* single Sc adatom on substrate-free graphene with a Stone-Wales defect, adsorbed state, 72-atom supercell of the sheet: r2SCAN+rVV10 work function on the adatom side of the sheet 3.43 eV
* interstitial Na in amorphous Al2SiO5, q = +1 e, averaged over the simulation cells: PBEsol on r2SCAN geometries (remark: not checked against measurements; a learned potential made the glass) migration barrier over 10 Å from the lowest-energy site 1.50 eV
* a-InGaZnO4 (cooling rate 3 K/ps), H atom (neighbours In at 1.80 Å (which has 5 O), In at 2.16 Å (3 O); nearest O at 2.42 and 2.65 Å) at an O vacancy holding one H (charge -1; as H on metal; the missing O was bonded to 3 In; nearest metals In at 1.6 Å, In at 2.1 Å, In at 2.2 Å, Ga at 2.9 Å and Ga at 3.5 Å): LAK on r2SCAN geometries (remark: such values missed their lab check, which had only other elements; a learned potential made the glass; metals trap two of the electrons, and in HSE06 such forms are almost never as stable as charge +1) ²H QCC (C_Q) 0.054 MHz, asymmetry parameter of the nuclear quadrupole interaction 0.24
* an adlayer of CH on Mo/Si-terminated tetragonal MoSi2(110), 1.25 nm² cell: optB88-vdW//rev-vdW-DF2 (remark: not checked against measurements) mean reaction energy per adsorbate for forming the adlayer from CH4(g) and H2(g), at 0.8 nm⁻² 0.30 eV, mean reaction energy per adsorbate for forming the adlayer from CH4(g) and H2(g), at 2.4 nm⁻² 0.45 eV, mean reaction energy per adsorbate for forming the adlayer from CH4(g) and H2(g), at 5.6 nm⁻² 0.85 eV, mean reaction energy per adsorbate for forming the adlayer from CH4(g) and H2(g), at 6.4 nm⁻² 1.03 eV, mean reaction energy per adsorbate for forming the adlayer from CH4(g) and H2(g), at 8.0 nm⁻² 1.36 eV
* gas-phase dissociation GaMe2(NMe2) → GaMe(NMe2) + CH3: B2GP-PLYP-D3(BJ)//ωB97X-D3(BJ) (remark: not checked against measurements) bond dissociation energy at 0 K 3.23 eV
* the gas-phase dissociation WHF4 → WHF3 + F: B2GP-PLYP-D3(BJ)//ωB97X-D3(BJ) (remark: not checked against measurements) bond dissociation energy at 0 K 4.93 eV
* H-doped Σ13 (431)[-111] symmetric tilt grain boundary in fcc Cu, solute coverage of one atom per 0.98 nm²: r²SCAN (remark: only its sign was checked against measurements) solute-induced change in the work of separation per solute atom in the Rice-Wang model, lowest-energy site on either fracture surface (negative = embrittling) -0.59 eV, W_sep(segregated) − W_sep(clean), solute at the lowest-energy site on either fracture surface -0.10 J/m^2
* indiffusion of atomic hydrogen at the nickel/silicon-terminated NiSi(010) surface, axes b < a < c, 1.7 H atoms/nm², from its most stable site up to 2.15 Å deep to that 2.15 to 4.3 Å deep: RPBE on rescaled rev-vdW-DF2 geometries (remark: not checked against measurements) overall barrier height excluding zero-point energy 0.35 eV
* gaseous FeCp(NH2), name: amido(cyclopentadienyl)iron: B2GP-PLYP-D3(BJ)//ωB97X-D3(BJ) (remark: not checked against measurements; spin-contaminated; a structure keeps a stray imaginary mode) adiabatic ionisation potential (AIP) 7.60 eV
* gas-phase dissociative electron attachment e⁻ + GeCl2(NCMe) → GeCl(NCMe) + Cl⁻, NCMe: acetonitrile: PBE0-D3(BJ)//ωB97X-D3(BJ) (remark: not checked against measurements) 0 K thermochemical threshold energy 0.44 eV
* isolated neutral Ru–Hg diatomic system, different orbitals for different spins, lowest state found: scalar-relativistic r2SCAN N↑ − N↓ at 0.9 Å separation 2, N↑ − N↓ at 1 Å separation 2, N↑ − N↓ at 1.1 Å separation 2, N↑ − N↓ at 1.2 Å separation 2, N↑ − N↓ at 1.4 Å separation 2, N↑ − N↓ at 1.5 Å separation 2
* cubic Ta in Im-3m, off-center C on Ta's site: r²SCAN defect relaxation volume (216-site supercell) -1.8 Å3, separation between the defect atom and its nearest Ta neighbour 2.14 Å, displacement of the C defect atom from its site center 1.49 Å, net atomic charge of the C defect atom from Bader analysis -1.83 e
* N2* on Al/Co-terminated CoAl(110): RPBE//rev-vdW-DF2 (remark: the same calculation in rev-vdW-DF2 missed its lab check on binding energies) ΔG_ads (harmonic approximation, 200 °C, 10 Pa) 0.63 eV, ΔG_ads (harmonic approximation, 300 °C, 10 Pa) 0.86 eV, ΔG_ads (harmonic approximation, 400 °C, 10 Pa) 1.08 eV
* HfO2 on SiO2 (both amorphous, model 2), Hf atom (bonded to 6 O at 1.97 to 2.15 Å; 4.0 Å into the amorphous HfO2 from the interface) in a stack: HSE06 ΔSCF (remark: atoms' shifts narrowly missed their lab check; one small model of the interface; the frozen core made Hf's shifts 21% too large in test molecules) Hf 4f CLS vs. mean BE inside a-HfO2 -0.34 eV
* hydrogen-occupied oxygen vacancy (one H) in a-In-Ga-Zn-O, metal atomic ratio In:Ga:Zn = 5:1:3, mean across sites: HSE06 (relaxed in HSE06) + transition-state theory with r2SCAN prefactors (remark: a learned potential made the glass; not checked against measurements; in r2SCAN it would probably ionise first at some sites) log10 of the jump rate in Hz at 100 °C, lowest-barrier H hop between metal neighbours, charge state +1 -11.0, log10 of the jump rate in Hz at 250 °C, lowest-barrier H hop between metal neighbours, charge state +1 -4.0, log10 of the jump rate in Hz at 400 °C, lowest-barrier H hop between metal neighbours, charge state +1 -0.1
* the gas-phase dissociative ionization e⁻ + WF3(NH2) → WF3 + NH2⁺ + 2 e⁻: B2GP-PLYP-D3(BJ)//ωB97X-D3(BJ) (remark: not checked against measurements; a ground state's spin is unsure) 0 K thermochemical threshold energy 14.92 eV